Simulation summary

Ti2Al3Pt3 in R-3m, 1 + 1 superlattice by EAM (force field) => volume per atom 16 Å^3/atom
PdPbSe in Pca2_1 by DFT-r2SCAN => E_form -0.4 eV atom⁻¹
MgSnN2 in Cm by AK13 (remark: doubtful) => orientationally averaged effective hole mass (harmonic average) 1.776 m0
BeMg2SSe2 in Imm2 by optPBE-vdW => computed band gap 2.9 eV
TlRbLi2Se2 in P4mm by MACE-MPA-0 (machine-learned potential) => elastic tensor component C44 1.40 GPa, highest Γ-point phonon frequency of the simulation cell 351.3 cm^-1, VRH Poisson's ratio 0.369
Ni2B in I4/mcm by PBEsol+DMFT => maximum PM-phase persistent d-shell moment 0.069 μ_B, largest unscreened (instantaneous) d-shell local moment 1.040 μ_B, quasiparticle mass enhancement 1.360
Zr4MnFeZn2 in Pmma, 2 + 2 superlattice by SevenNet-l3i5 (machine-learned potential) => volume per atom 18 Å^3/atom
CuPt-ordered AlGaAs2 in R3m by CHGNet 0.3.0 (machine-learned potential) => volume per atom 24 Å^3/atom
WNbSe2S2 in P3m1, 4 + 4 superlattice by GFN1-xTB (tight binding) => volume per atom 17 Å^3/atom
Cr2Ru5Rh5 in Pmmm, 1 + 1 superlattice by DFT-r2SCAN => E_form 0.1 eV atom⁻¹
TaWN in P4/nmm by DFT-r2SCAN => density ρ 16.80 g/cc, average nearest-neighbour interatomic distance 2.200 Å, lattice parameter a 3.085 Å, length of lattice vector c 7.872 Å, average distance from W to the nearest atom 2.195 Å
CuAlTe2 in I-42d by DFT-r2SCAN => volume per atom 27 Å^3/atom